sapphire (Al₂O₃), nearest-neighbor N_O–Y_Al pair, charge 0, spin 1/2, about C1 symmetry, nucleus: Al with 5 O at 1.86 to 2.01 Å and 1 N at 1.99 Å, 1.99 Å from the atom with the most spin / DFT-HSE06 / quadrupole coupling eQVzz/h of ²⁷Al -4.75 MHz / field-gradient asymmetry η 0.48 / net spin on the atom (in its Voronoi cell) 0.000 electrons / net s spin on the atom (in its PAW sphere) -0.002 electrons / net p spin on the atom (in its PAW sphere) -0.002 electrons / net d spin on the atom (in its PAW sphere) 0.001 electrons
periclase (MgO), nearest-neighbor Al_Mg–Sc_Mg pair, charge +1, spin 1/2, about C2v symmetry, nucleus: Al with 6 O at 1.93 to 1.99 Å, part of the defect, 3.02 Å from the atom with the most spin / r2SCAN on HSE06 geometries / quadrupole coupling eQVzz/h of ²⁷Al 2.19 MHz / net spin on the atom (in its Voronoi cell) 0.013 electrons
wurtzite AlN, nearest-neighbor Li_Al–V_N pair, charge -2, spin 1/2, about Cs symmetry, nucleus: Al with 3 N at 1.92 to 1.96 Å, 2.99 Å from the atom with the most spin, mean of 2 alike / PBEsol on HSE06 geometries (remark: the sign means little, as η is near 1) / quadrupole coupling eQVzz/h of ²⁷Al -4.38 MHz
α-quartz SiO₂, nearest-neighbor Al_Si–Hf_Si pair, charge 0, spin 1/2, about C1 symmetry, nucleus: Al with 4 O at 1.68 to 1.79 Å, part of the defect, 1.79 Å from the atom with the most spin / DD-PBE0 on HSE06 geometries (remark: HSE06, which gave the structure, may spread the hole too far) / quadrupole coupling eQVzz/h of ²⁷Al 15.6 MHz / net spin on the atom (in its Voronoi cell) -0.013 electrons
HfZrO4 in Pc, Al on Hf's site next to interstitial H, polar orthorhombic phase, Hf and Zr in alternate (001) planes, charge +1, spin 1/2, about C1 symmetry, nucleus: Al with 6 O at 1.86 to 2.14 Å and 1 H at 2.13 Å, part of the defect, 2.14 Å from the atom with the most spin / DD-PBE0 on HSE06 geometries (remark: a lower, rearranged state exists) / quadrupole coupling eQVzz/h of ²⁷Al 4.43 MHz / net spin on the atom (in its Voronoi cell) -0.005 electrons